* layered hexagonal (held flat) GaN with Sc on 25% of the cation sites, with the dopants confined to every second basal plane, stress-free, Ga36Sc12N48 cell: r²SCAN lattice constant a 3.430 Å, lattice constant c 4.558 Å